{"compound": "Ba1 In2 Ir1", "space_group": "Cmcm, orthorhombic", "system": "(001) slab, slab thickness = 4.0 Å", "method": "DFT (r2SCAN)", "surface energy per unit area [J m⁻²]": 0.85}
{"compound": "Eu1 Sn2 Zn2", "space_group": "P4/nmm, tetragonal", "system": "(100) slab, slab thickness = 4.5 Å", "method": "PBEsol+SOC", "remark": "doubtful", "mean density of states in a window of roughly ±0.2 eV centred on EF [states/eV per atom]": 1.009}
{"compound": "Ga3 In1 Zn1", "space_group": "P1, triclinic", "method": "DFT (r2SCAN)", "unit-cell parameter a [angstrom]": 4.099, "b-axis length [angstrom]": 4.103, "c-axis length [angstrom]": 6.468}
{"compound": "Co3 Ni2 Rh1", "space_group": "P3m1, trigonal", "system": "(11-20) slab, slab thickness = 3.8 Å", "method": "vdW-DF-C09", "magnetization M [μ_B/atom]": 1.26}